DFT results

With RPA@PBEsol on r2SCAN+rVV10 geometries, we obtain for a bilayer of ZrSSe (S-Zr-Se from the bottom) on ZrS2 in AbC BaC stacking (sites lettered from the bottom, anions in capitals, strained to a common lattice) (remark: not checked against measurements; sensitive to the layer spacing, which this method didn't relax) an energy relative to AbC AcB stacking of 1.26 meV per unit cell.